Simulation summary

r²SCAN gives a 2D sheet of GeSe (biaxial strain ε∥ = +1.5%) an electron affinity of 3.49 eV.
PBE predicts that orthorhombic sodium oxide Na2O (space group Pnma) (+2% uniaxial strain parallel to [100]) has an energy relative to the unstrained cell of 1.265 meV/atom and a uniaxial stress, positive in tension of 1.498 GPa.
PBE gives rhombohedral ordered Cd0.5Zn0.5S0.5Se0.5 (space group R3m) an energy of formation of -0.72 eV per atom.
r2SCAN+SOC gives YSc2InN4 (space group I4/mmm) (on the lattice of YSc2GaN4) a mean electron mass of 0.35 electron masses.
GW (G0W0@LDA) gives GeSiC2 (space group P-4m2) a computed smallest direct gap of 2.674 eV.
PBEsol gives Fe2CoPtNi4 (space group Pmmm) an energy of formation of -0.11 eV per atom.
HSE06@PBE gives tetragonal lead zinc zirconium oxide PbZnZr2O6 (space group P4/mmm) (remark: doubtful: the step to a band edge, which was taken from another method's bands, may not hold here) a computed smallest direct gap of 1.434 eV.
rev-vdW-DF2 gives trigonal PtSe2Te2Ti (space group P-3m1) a lattice constant a of 3.823 Å, a lattice constant c of 11.37 Å, a density of 7.570 g/cm³, a mean distance to the nearest neighbour of 2.650 Å, a shortest distance from Te to its first shell of neighbours of 2.670 Å and a longest distance from Te to its first shell of neighbours of 2.670 Å.
LDA predicts that a 2D sheet of AsMn2PS6 (remark: doubtful) has an electron affinity of 4.96 eV.
RPBE predicts that CoFe (space group Fd-3m) (remark: doubtful) has a density of states within about 0.4 eV of the Fermi level of 1.150 states/eV per atom.
PBE predicts that TiAlCo6 (space group P4/mmm) has a net moment of 0.79 μB per atom.
PW91 gives TaNbCo6 (space group P4/mmm) (+2.4% uniaxial strain along [001]) a computed band gap of 0.00 eV.
WC predicts that rhombohedral titanium chromium carbide TiCrC2 (space group R-3m) (-2.4% uniaxial strain parallel to [0001]) has a density of states within about 0.2 eV of the Fermi level of 0.534 states/eV per atom and a mean Fermi velocity of 2.795 10⁵ m/s.
PBEsol gives trigonal C4Si3Ti (space group P3m1) (pressure: 1.5 GPa) a change in volume of -0.706 %.
PBE predicts that beta-Ge3N4 (space group P63/m) (under biaxial strain of -0.75% in the (0001) plane) has a computed smallest direct gap of 2.328 eV.
MACE-MPA-0 (machine-learned potential) gives monoclinic cobalt manganese vanadium oxide CoMnV2O7 (space group C2) a volume of 13.0 Å³ per atom.